First-principles data

Crystal, System, Method, Remark, Result
Se vacancy–O complex near the amorphous Al2O3/monolayer WSe2 interface, 1.6 Å into the monolayer WSe2 from interface 1, TASK, one site in one model; one charge is only metastable; includes a wider rearrangement of the stack; the same calculation in HSE06 missed its lab check, CTL (0/-1) referenced to the VBM of single-layer WSe2 2.57 eV
V_O near the interface of amorphous HfO2 deposited on monolayer WSe2, "6.3 Å into the amorphous HfO2 from interface 1, at a site bonded to 3 Hf", HISS, one site in one model; one charge is only metastable; a nearby site is lower; a lower state of another sort isn't counted; includes a wider rearrangement of the stack; not converged with the cell's size; a lower structure may be missing; the same calculation in HSE06 missed its lab check, CTL (+2/0) referenced to the VBM of single-layer WSe2 2.32 eV
Se vacancy with added F near the interface of h-BN on monolayer WSe2, 1.6 Å into the monolayer WSe2 from interface 1, TASK, one site in one model; includes a wider rearrangement of the stack; the same calculation in HSE06 missed its lab check, CTL (+1/0) referenced to the VBM of single-layer WSe2 0.68 eV